First-principles data

Crystal, Space group, Case, Method, Result
Sr2SnRuO6, I4/m, -, AM05, N(E) within ~0.2 eV of EF 0.436 states/eV per atom; spin polarization ratio near the Fermi energy -98.24 %; maximum spin magnetic moment on a single atom 1.032 μ_B
L12 Rh3Ta, -, -, DFT-PBE, N(E) within ~0.2 eV of EF 0.517 states/eV per atom; average Fermi velocity 5.399 10⁵ m/s
Mo2TaTi, Pmmm, -, DFT-PBEsol, N(E) within ~0.2 eV of EF 1.128 states/eV per atom; average Fermi velocity 4.767 10⁵ m/s
CoPt2Ni, P3m1, -3% biaxial strain in the (0001) plane, DFT (LDA), N(E) within ~0.2 eV of EF 1.188 states/eV per atom; average Fermi velocity 3.320 10⁵ m/s; spin polarization ratio near the Fermi energy -65.66 %; maximum spin magnetic moment on a single atom 1.864 μ_B